DFT results

SrPb2O2Br2 in No. 12, keeping the SrPb2O2Cl2 lattice by DFT-LDA -> calculated band gap 2.16 eV
chalcopyrite copper gallium selenide by SCAN -> calculated band gap 0.44 eV [measured: band gap 1.6 eV]
In3GaN4 in I-42m by HSEsol+SOC -> calculated band gap 0.87 eV
LaNiAs in I41md by HSE06 hybrid DFT -> calculated band gap 0.00 eV